Computed values

With HSE12, we obtain for the (010) surface of Mg5CdS6 (space group C2/m) (16.6 Å film) an electron affinity χ of 3.0 eV.
With BEEF-vdW, we obtain for the (010) surface of InGaB2As4 (space group P1) (5.5 Å film) an electron affinity χ of 5.2 eV.
With optB88-vdW, we obtain for a 2D sheet of ZrPt$_2$S$_2$Se$_4$ (space group Cm, monoclinic) (2-layer slab) (remark: doubtful) an electron affinity χ of 5.0 eV.
With r2SCAN meta-GGA, we obtain for the (010) surface of Ga$_3$P$_2$As (space group Cc, monoclinic) (film 17.5 angstroms in thickness) an electron affinity χ of 4.1 eV.
Calculations on the (010) surface of Bi$_4$SeTe$_5$ (space group C2/m, monoclinic) (film 4.3 angstroms in thickness) with DFT-LDA yield an electron affinity χ of 4.8 eV.
With HSE06 hybrid DFT, we obtain for the (11-20) surface of Mg2CdZnSe4 (space group P3m1) (4.2 Å film) an electron affinity χ of 3.1 eV.
With HSE06 hybrid DFT, we obtain for the (010) surface of Sn6S2SeTe3 (space group C2/m) (12.9 Å film) an electron affinity χ of 3.7 eV.
With rVV10, we obtain for a 2D sheet of zirconium trisulfide (space group P2$_1$/m, monoclinic) (1-layer slab) an electron affinity χ of 5.0 eV.
Calculations on the (11$\bar{2}$0) surface of FrLuS$_2$ (space group R$\bar{3}$m, rhombohedral) (film 6.0 angstroms in thickness) with r²SCAN+SOC yield an electron affinity χ of 1.8 eV.
Calculations on a 2D sheet of silicon monosulfide (space group Cmc2$_1$, orthorhombic) (2-layer slab) with HSE06+D3 yield an electron affinity χ of 4.5 eV.
With DFT-LDA, we obtain for the (100) surface of InGaSSe (space group Pmn2$_1$, orthorhombic) (film 3.9 angstroms in thickness) an electron affinity χ of 4.8 eV.
Calculations on the (010) surface of Ag$_4$SiSe$_4$ (space group Cm, monoclinic) (film 17.6 angstroms in thickness) with vdW-DF-cx yield an electron affinity χ of 5.3 eV.
With HISS, we obtain for a neutral Al vacancy in a sheet of NaAlP2Se6 (40-atom cell) an electron affinity χ of 6.3 eV.
Calculations on the (101) surface of BaIn$_2$Te$_4$ (space group P4/nbm, tetragonal) (film 10.9 angstroms in thickness) with vdW-DF3-opt2 yield an electron affinity χ of 4.3 eV.
Calculations on the (010) surface of Ga$_3$Al$_2$PAs$_4$ (space group Cm, monoclinic) (film 8.0 angstroms in thickness) with r2SCAN meta-GGA yield an electron affinity χ of 4.0 eV.
Calculations on the (001) surface of CsZnBr3 (space group C2/m) (5.8 Å film) with GAM yield an electron affinity χ of 2.3 eV.